How well do first-principles methods describe defect chalcopyrite CdAl2Te4?

Lattice constant c: calculated: PBEsol 11.78 Å; LDA 11.73 Å; PBE 11.95 Å; r²SCAN 11.87 Å | measured: 12.21 Å (defect chalcopyrite, 298 K, structure assignment uncertain); 12.2 Å
Density: calculated: HSEsol 5.05 g/cm³; r2SCAN+rVV10 4.97 g/cm³; HSE06 4.86 g/cm³; PBEsol 5.07 g/cm³; r²SCAN 4.859 g/cm³; HSE06+D3 5.23 g/cm³; PBE 4.76 g/cm³; LDA 5.206 g/cm³ | measured: 5.1 g/cm³ (defect chalcopyrite, structure uncertain)
Lattice constant a: calculated: r²SCAN 6.244 Å; LDA 6.067 Å; PBEsol 6.125 Å; PBE 6.284 Å | measured: 6.01 Å; 6.011 Å (defect chalcopyrite, 298 K, structure assignment uncertain)